K2Na4BiAs in Pmm2 | HSE06 hybrid DFT | lowest Γ-point phonon frequency excluding acoustic modes (imaginary reported as negative): 42.56 cm^-1
TiSi2C3 in P3m1, No. 156 | r2SCAN meta-GGA | unit-cell parameter a: 3.147 angstrom | unit-cell edge length c: 7.868 angstrom | density ρ: 3.448 g/cc | average nearest-neighbor distance: 1.912 angstrom | shortest Ti nearest-neighbour distance: 1.987 angstrom | longest Ti bond length in the first coordination shell: 2.082 angstrom
1T-HfS2, +3.6% uniaxial strain along [1-100], other dimensions held | M05 | computed energy gap: 2.87 eV; vs experiment: unstrained HfS2 (P-3m1): band gap = 1.96 eV (indirect)
Mg3CdHg2S6 in C2/m, No. 12 | DSH | computed energy gap: 2.97 eV